Calculated properties

Crystal	Case	Theory	Remark	net GPC (Al, 100 °C) [atoms/nm²]	net GPC (Ni, 100 °C) [atoms/nm²]
thermal ALD cycle for Ni2Al3 on the Al-terminated (10-11) face of Ni2Al3 with Ni(CO)4 in the first half-cycle and AlH3(N(CH3)3) in the second	doses: 10 Pa for 2 s then 100 Pa for 10 s, with 5 s purges	a mean-field microkinetic model on r2SCAN+rVV10//rev-vdW-DF2 (worse than guessing on published processes)	this model missed its lab check; growth from the precursor alone may be false; the model has no sink for the precursor's carbon, so any that stays limits growth; saturation is unsure, as dense layers rebuild the surface; the cycles deposit an excess of the co-reactant's metal, with solid C favoured; the co-reactant alone keeps depositing its own metal	34	0.051